Calculated properties

Crystal	Space group	System	Theory	Remark	Result
substitutional titanium on an zirconium site in a-Cu50Zr50	-	sample mean, one value per site	r2SCAN	a learned potential made the glass	Bader effective charge of Ti, positive for electron loss 0.97 e; QTAIM atomic volume of Ti 13.4 Å3; magnetic moment on Ti 0.9 μB; nearest-neighbor distance of Ti 2.67 Å
CH2CHNH2* dissociation to CHCHNH2* + H* on the CoSi2(110) surface exposing both Co and Si	-	-	RPBE//rev-vdW-DF2	-	activation barrier relative to the adsorbed reactant 1.12 eV; transition-state energy referenced to the vapour-phase reactant 0.48 eV
hydroxylated β-Ga2O3(010) with 5.8 terminal and 5.8 bridging OH/nm²	-	reaction O-Ga(NMe2)2* + H2O → O-Ga(NMe2)(OH)* + HNMe2 (co-reactant's ligand exchange; following O-H* + Ga(NMe2)3 → O-Ga(NMe2)2* + HNMe2; the grafted Ga is bonded to one O and one OH of the surface), in-plane supercell area 1.37 nm²	ωB97M-V//r2SCAN+rVV10	not checked against measurements; other bonds change too	reaction energy after desorption of the gaseous product, relative to the separated reactants -0.06 eV; desorption energy E_des (gaseous product) 0.76 eV
cubic O3Sc2	-	bromine replacing oxygen	DD-RSH-CAM	the carriers may be the host's own; a charge may not be stable; the host's gap may be too wide; this method missed its lab check	(+4/+2) defect level above the top of the valence band 1.32 eV; (+4/+2) defect level below the bottom of the conduction band 5.96 eV
AlN	-	complex formed by sulfur replacing nitrogen and interstitial nitrogen, charge 0, Cs symmetry, local vibrational mode: the highest of 2, shared by the defect's S and N	PBEsol at r2SCAN's lattice	may lie within the host's longitudinal optical band	ω_harm (72-site cell, 1 k-point) 901 1/cm
H interstitial in an amorphous In-W mixed oxide (In:W = 14:1 by moles of metal)	-	model 6 (156 atoms/cell)	r2SCAN	a learned potential made the glass; not checked against measurements	⟨E⟩ over all O sites minus E of the most stable configuration found, charge state +1 1.05 eV; standard deviation of the energy distribution over all O sites, +1 charge state 0.40 eV
thermal atomic layer deposition of HfSi on the silicon-terminated HfSi(210) surface (lattice parameters b < c < a) using HfBr4 followed by SiH2I2	-	doses: 10 Pa for 2 s then 100 Pa for 10 s, with 5 s purges	a mean-field microkinetic model on rev-vdW-DF2 (worse than guessing on published processes)	this model missed its lab check; some by-products' volatility is assumed; no growth of HfSi; that may be false, as this functional puts deposition too far uphill	net Hf loading per cycle at T = 400 °C 0.00 atoms/nm²; net Si loading per cycle at T = 400 °C 0.00 atoms/nm²
Ru(0001), with a quarter layer of O in hcp hollows (2×2)	-	Ga atom (bonded to 3 Cl, and to O of the surface) of intact adsorbed GaCl3, coverage 0.99 per nm²	r2SCAN+rVV10	at best metastable, as a reacted form is lower	distance from Ga to its nearest bonded Cl neighbour 2.12 Å; maximum bond distance r_max(Ga–Cl) 2.29 Å; interatomic distance of the Ga-O bond (adsorbate to substrate) 1.90 Å; height z (z = 0 at the top heavy atom of the adsorbate-free surface) 1.9 Å
S adsorbed on clean Nb(110), coverage 1.1 nm⁻²	-	removal of one surface atom as Nb(g), 0.92 nm² slab cell	rev-vdW-DF2//r2SCAN+rVV10	not checked against measurements; an upper bound	removal energy at the easiest site found, with any ligands taken from the surface 8.62 eV
H interstitial in 1:1:1 (In:Sn:Zn) amorphous In-Sn-Zn oxide	-	150-atom supercell, sample 2, EF at the CBM, referenced to ½H2	HSE06 (relaxed in HSE06)	a learned potential made the glass; not checked against measurements	formation energy of the energetically most favourable site, charge +1 -1.57 eV; formation energy at the energetically preferred site for net charge -1, taking only the hydride form for the -1 state 0.82 eV
single interstitial Y atom in a-W4N	-	initial guess: largest voids, structure relaxed, mean across sites	r2SCAN	not checked against measurements; a learned potential made the glass	solution energy relative to bulk Y 0.62 eV
AsGa	-	interstitial tungsten atom, M_tot = 2 μ_B at q = +2, M_tot = 1 μ_B at q = +1	DD-r2SCAN	-	(+2/+1) defect level above the top of the valence band 0.46 eV; (+2/+1) defect level below the bottom of the conduction band 0.89 eV
indium gallium oxide (amorphous, 1 In per 5 Ga)	-	O atom (bonded to 1 In and 2 Ga at 1.81 to 2.10 Å), pristine structure from quench run 6	LAK on r2SCAN geometries	such values missed their lab check; a learned potential made the glass	¹⁷O C_Q 4.66 MHz
α-Al2O3 (0001) (hydroxylated, bridging OH: 15.3 nm⁻²)	-	Al atom (in C6H14AlO2; bonded to 2 O, and to 3 O of the surface) of the adsorbed product of the step O-H* + Al(OiPr)3 → O-Al(OiPr)2* + iPrOH, surface concentration Γ = 0.73 nm⁻²	PBEsol ΔSCF on r2SCAN+rVV10 geometries	its lab check passed, but had no case like this; the product may have lower forms	Al 2p3/2 BE shift from the substrate signal 0.42 eV
4H-CSi	-	complex formed by titanium replacing silicon and an interstitial oxygen atom, 4H polytype, charge -1, spin 1/2, on the quasi-cubic site of Si, about Cs symmetry, nucleus: Si with 4 C at 1.84 to 1.91 Å, 2.97 Å from the atom with the most spin, mean of 2 alike	PBEsol on HSE06 geometries	this charge is never the stable one; sensitive to the k-mesh	Voronoi atomic spin population ρ 0.049 electrons
wurtzite BeO	P63mc	Ar_i diffusion, path: the lowest for long-range travel, charge 0	PBEsol	a rival form or path lies close; not checked against measurements	lowest principal component of the activation elastic dipole tensor, transition state minus the orientation average of the ground state (positive if the crystal expands) -21.8 eV; ΔP2 (ΔP1 ≤ ΔP2 ≤ ΔP3), principal values of the saddle-point elastic dipole minus the orientation-averaged ground-state dipole, positive = expansive 1.7 eV; highest principal value of the activation elastic dipole tensor (saddle point minus orientation-averaged ground state, positive for expansion) 17.1 eV
reaction Rh(hfac)(CO)2* → Rh(CO)2* + hfac* on Rh(211) precovered with 1.1 hfac per nm²	-	1.78 nm² cell, hfac: hexafluoroacetylacetonate	harmonic transition-state theory on optB88-vdW//rev-vdW-DF2	the same calculation in rev-vdW-DF2 missed its lab check on clean surfaces' barriers; DFT didn't follow the whole path; may be too fast, as any rise to the separated fragments isn't counted	log10 k_fwd (s⁻¹) at 200 °C -1.3; log10 k_fwd (s⁻¹) at 300 °C 1.3; log10 k_fwd (s⁻¹) at 400 °C 3.2; log10 γ (reaction probability per gas-phase collision with the surface, no blocking by the layer, 300 °C) 0.0
second transition state in the aqueous cleavage of the Ge-O bond of Ge(OH)3-OSiH3 (a cluster model of SiGe's oxide) by OH⁻	-	6 further explicit waters, etchant at 1 mol/L, associative path; at this point: H transfer	B3LYP-D4/C-PCM	-	germanium–oxygen separation along the bond to the leaving group 1.844 Å; imaginary frequency magnitude 155 1/cm
monoclinic HfO2(010) slab contacted on both sides by TiN(001)	-	Ti atom (bonded to 1 C at 1.95 Å and 5 N at 2.08 to 2.21 Å; bonded to the added C; in the electrode's outer plane) at interstitial C (2.1 Å into the monoclinic HfO2(010) from the electrode's outer plane) in a stack	PBEsol ΔSCF on r2SCAN geometries	atoms' shifts narrowly missed their lab check; one small model of the interface; the stack has a lower, rebuilt form; includes a wider rearrangement of the stack; atoms move off their sites	Ti 2p3/2 BE (vs. EF, calibrated to one measured line) 455.70 eV; Ti 2p core-level shift relative to the mean binding energy inside the defect-free electrode 0.18 eV; initial-state component of the Ti 2p binding-energy shift, referenced to the average peak position inside the electrode in the defect-free structure -0.10 eV; total minus initial-state Ti 2p core-level shift, both measured from the mean line inside the electrode in the defect-free model 0.28 eV
CH adsorbed on the N-precovered (12.1 nm⁻²), Al/Sc-terminated Al3Sc(111) surface	-	slab cell with a surface area of 1.16 nm²	rev-vdW-DF2	this method missed its lab check on clean surfaces; the surface itself rearranges; the layer rearranges into a higher form than its reference, and a lower one may exist; the layer has a lower arrangement that the search missed; may include a further rebuilding of the surface	ΔEf [CH4(g)/H2(g) reference] -0.04 eV; change in adsorbate binding energy from the clean surface (positive = weakened, negative = strengthened) -1.35 eV
amorphous In-Ga-Zn-O (In:Ga:Zn = 1:3:2)	-	O atom (bonded to 1 In, 1 Ga and 2 Zn at 1.91 to 2.16 Å), pristine structure from quench run 8	LAK on r2SCAN geometries	such values missed their lab check; a learned potential made the glass	¹⁷O C_Q 3.23 MHz
bare, unpassivated (10-10) GaN	-	W atom (bonded to 6 F, and to N of the surface) of intact adsorbed WF6, surface concentration Γ = 1.01 nm⁻²	r2SCAN ΔSCF on r2SCAN+rVV10 geometries	not checked against measurements; partly dissociated, with a bond stretched by over 18%; less sure, as electrons probably drifted into a level that the hole pulls down; less sure for a transition metal in a compound	ΔEB(W 4f7/2) relative to W bound to 6 F in WF6(g) -4.54 eV; electronic relaxation part of the tungsten 4f7/2 XPS shift, referenced to W attached to 6 F in WF6 vapour -3.03 eV
baddeleyite (O2Zr)	-	complex formed by calcium replacing zirconium and chlorine replacing oxygen, charge -2, spin 1/2, on the O site with 3 Zr at a mean 2.09 Å, about C1 symmetry, nucleus: Zr with 7 O at 2.06 to 2.29 Å, 5.56 Å from the atom with the most spin	DD-PBE0 on HSE06 geometries	-	Voronoi atomic spin population ρ 0.005 electrons
Mo/o-HfO2/Mo stack in short circuit ((001)-oriented Pca2_1 film, (110)-oriented metal)	-	8 cation planes thick, bcc Mo strained to fit the film, abrupt single-domain model, polarization counted from cubic fluorite, with 1 O removed for each outermost cation at its top interface, polarized toward the top interface, at the interface that the polarization points toward	r2SCAN+rVV10	not checked against measurements; the film reconstructed here	areal density of Hf(film)–Mo(electrode) contacts 35.7 per nm²; shortest distance from a film hafnium atom to an electrode molybdenum atom 2.67 Å; avg. contact length, film Hf to electrode Mo 3.25 Å
(-111)-oriented β-ZrF4 surface	-	reaction Zr* + 4 F* + 3 HI(g) → Zr vacancy + ZrFI3(g) + 3 HF(g) at a top Zr atom (originally bonded to 6 F), 1.80 nm² slab cell	rev-vdW-DF2//r2SCAN+rVV10	r2SCAN+rVV10 missed its lab check on which materials etch	ΔE_overall per atom removed 3.06 eV
amorphous In-Ga-Zn oxide (In:Ga:Zn = 1:4:1)	-	defect-free, quenched sample 4	HSE06 ΔSCF on r2SCAN geometries	such values missed their lab check; a learned potential made the glass	Δ[EB(O 1s) − EB(In 3d)] (mean binding energies, relative to crystalline In2O3) 0.18 eV; shift in mean XPS binding energy difference (O 1s − Ga 2p), referenced to crystalline β-phase Ga2O3 -0.24 eV; Δ[EB(O 1s) − EB(Zn 2p)] (mean binding energies, relative to crystalline ZnO) -0.25 eV
MoCl4–Cl bond-breaking step MoCl5* → MoCl4* + Cl* on Si-terminated t-MoSi2(112) with 6.5 CH3 nm⁻² preadsorbed	-	slab cell with a surface area of 1.24 nm²	harmonic transition-state theory on r2SCAN+rVV10//rev-vdW-DF2	the same calculation in rev-vdW-DF2 missed its lab check on clean surfaces' barriers; the layer has a lower arrangement that the search missed; the surface itself rearranges; may include a further rebuilding of the surface; any barrier to entering the layer is left out; may be too fast, as any rise to the separated fragments isn't counted	log10 γ (reaction probability per gas-phase collision with the surface, no blocking by the layer, 300 °C) 0.0
amorphous In-Ga-Zn-O (In:Ga:Zn = 3:1:1)	-	In atom (bonded to 6 O; 3.69 Å from the defect) at an O vacancy holding two H (charge 0; as two H on metals; the missing O was bonded to 2 In and 1 Ga; nearest metals In at 1.8 Å, Ga at 2.0 Å, In at 2.9 Å, Zn at 3.1 Å and In at 3.3 Å)	LAK on r2SCAN geometries	such values missed their lab check, which had only other elements; a learned potential made the glass; includes a lasting rearrangement of the glass	C_Q(¹¹⁵In) 247 MHz
GaInO4Zn	P2/m	technetium replacing gallium, Ga and Zn ordered in rows, charge +1, spin 3/2, about Cs symmetry, nucleus: Tc with 5 O at 1.89 to 2.09 Å, part of the defect and with the most spin	HSE06	transition-metal guests' couplings missed their lab check; the orbital term is left out, and may be large	A_iso(⁹⁹Tc) -328 MHz; ⁹⁹Tc dipolar hyperfine constant b (A∥ = a + 2b) -14.9 MHz
Br-terminated Ge(100)-(2×1) (one Br per dimer atom)	-	etch step H(g) → H (on the site's neighbour Ge), with the surface's Ge-Ge parted (the first reaction of H• near the Ge-Ge back bond of (*Ge)2(*GeBr)GeBr), A_cell = 1.28 nm²	transition-state theory on RPBE//r2SCAN+rVV10	r2SCAN+rVV10 missed its lab check on barriers; a lower path may exist; another bond may react more easily; semilocal DFT tends to lower or remove radicals' barriers; the saddle may be that of another motion	log10 of the forward rate per vacant site (s⁻¹) from the gas at a reactant partial pressure of 1 Torr and 25 °C 1.4; log10 of the forward rate per vacant site (s⁻¹) from the gas at a reactant partial pressure of 1 Torr and 250 °C 3.1; log10 of the forward rate per vacant site (s⁻¹) from the gas at a reactant partial pressure of 1 Torr and 600 °C 4.0
reaction Cu(hfac)(cod)* → Cu(CF3C(O)CC(CF3)O)(cod)* + H* on Al-terminated θ-CuAl2(001) precovered with 3.8 C2H5 per nm²	-	1.83 nm² cell, cod: 1,5-cyclooctadiene, hfac: hexafluoroacetylacetonate	optB88-vdW//rev-vdW-DF2	the same calculation in rev-vdW-DF2 missed its lab check on clean surfaces' barriers; the surface itself rearranges; the layer rearranges into a higher form than its reference, and a lower one may exist	transition-state energy referenced to the vapour-phase reactant -0.25 eV
BaF2	Fm-3m	fluorite phase, (001)[100] shear deformation with the remaining strain components free to relax	r2SCAN	-	F–F distance for the most elongated F–F neighbor pair under 0% shear strain 3.097 Å; F–F distance for the most elongated F–F neighbor pair under 1.4% shear strain 3.116 Å; F–F distance for the most elongated F–F neighbor pair under 3.5% shear strain 3.145 Å; F–F distance for the most elongated F–F neighbor pair under 7% shear strain 3.195 Å; F–F distance for the most elongated F–F neighbor pair under 10.5% shear strain 3.246 Å; F–F distance for the most elongated F–F neighbor pair under 14% shear strain 3.297 Å